Computed values

We ran DFT-r2SCAN on Li3BN2 [P42/mnm] and found that its compression modulus is 75 GPa.
We ran DFT-r2SCAN on Li₆Gd₂UN₆ [P3̄1m, No. 162] and found that its cell volume per atom is 11.6 A^3/atom.
When BaMg₃Mo₆O₁₆ [R3̄m, No. 166] is calculated with DFT-r2SCAN, the calculated min. direct gap is 1.14 eV.
We ran r2SCAN+rVV10 on LiMgMnIn₁₂Ga₂As₁₆ [Fmm2, No. 42] and found that its E_form is -0.35 eV atom⁻¹.
We ran DFT-r2SCAN on Cd₃BeO₄ [P4̄3n, No. 218] and found that its shallow-donor binding energy in the hydrogenic effective-mass approximation is 12.6 meV, its effective donor Bohr radius a_D is 34.3 Å and its static relative permittivity ε_r screening a point charge is 16.8.
When Ag₉Au₁₇Bi [Imm2, No. 44] is calculated with DFT-PBEsol, the cell volume per atom is 17.3 A^3/atom.
We ran DFT-r2SCAN on an interstitial C atom in Ni₄ZnAl₂Ge [I4/mmm, No. 139] and found that its C binding energy (one added atom) is -2.42 eV, its lattice volume expansion due to a single carbon interstitial is 10.4 Å3 and its Δμ_tot of the cell upon incorporation of a single C atom is 0.00 μ_B.
When a (010)-oriented surface of TiVO₄(OH) [Pnma, No. 62] is calculated with r2SCAN+U+rVV10, the surface energy γ is 0.55 J/m².
We ran DFT-HSE06 on Cd₉In₁₄GeS₃₂ [R3m, No. 160] and found that its calculated E_g is 0.78 eV.
We ran DFT-r2SCAN on CaFeO₂ [R3̄m, No. 166] and found that its magnetization M is 0.00 Bohr magnetons per atom.
We ran DFT-r2SCAN on the (110) Y₃Ge₈ surface [Immm, No. 71] and found that its surface energy γ is 0.80 J/m².
We ran DFT-r2SCAN on Ba₂NiPd₂PtTl₂In₂ [Pm, No. 6] and found that its ρ is 9.29 g/cm^3, its signed distance to the hull of all other phases (positive above) is 70 meV per atom, its cohesive energy is 3.67 eV atom⁻¹ and its density of states at the Fermi energy is 0.64 per eV per atom.
When Mo₁₆Ga₇B₁₆ [Pmm2, No. 25] (no spin) is calculated with DFT-r2SCAN, the E_form is -0.40 eV atom⁻¹.
We ran r2SCAN+rVV10 on the (101) CuCdBeAlTe₄ surface [I4̄, No. 82] and found that its surface energy γ is 0.56 J/m².
When LaPd₅Al₂ [I4/mmm, No. 139] is calculated with DFT-r2SCAN, the ρ is 9.11 g/cm^3, the signed distance to the hull of all other phases (positive above) is -7 meV per atom, the cohesive energy is 4.85 eV atom⁻¹ and the density of states at the Fermi energy is 0.29 per eV per atom.
We ran DFT-HSE06 on La₃VO₆ [Cmc2₁, No. 36] and found that its E_form is -3.34 eV atom⁻¹.
When dicalcium germanide [P6̄2m, No. 189] is calculated with DFT-HSE06, the calculated min. direct gap is 0.33 eV and the calculated E_g^SOC is 0.33 eV.
We ran r2SCAN+rVV10 on NaAlSnP2 [Pnma] and found that its magnetization M is 0.00 Bohr magnetons per atom.
We ran r2SCAN+U on the (101) CuCoO₂ surface [P4₂/mmc, No. 131] and found that its surface energy γ is 1.07 J/m².
When TaRe24Ga4 [I-43m] is calculated with DFT-r2SCAN, the E_form is -0.02 eV atom⁻¹.
We ran DFT-r2SCAN on ordered Na₂Sn₀.₂₅Ge₁.₇₅O₃ [R3, No. 146] and found that its ρ is 4.03 g/cm^3, its signed distance to the hull of all other phases (positive above) is 124 meV per atom and its cohesive energy is 4.16 eV atom⁻¹.
We ran r2SCAN+rVV10 on chalcopyrite BeSiAs₂ [I4̄2d, No. 122] and found that its ρ is 4.13 g/cm^3, its signed distance to the hull of all other phases (positive above) is -117 meV per atom and its cohesive energy is 4.00 eV atom⁻¹.
We ran r2SCAN, with the LDA for the positron on hexagonal lanthanum sesquioxide and found that its bulk positron lifetime is 155 ps.
We ran DFT-r2SCAN on MgPH [C2] and found that its ρ is 1.80 g/cm^3, its signed distance to the hull of all other phases (positive above) is 27 meV per atom and its cohesive energy is 2.93 eV atom⁻¹.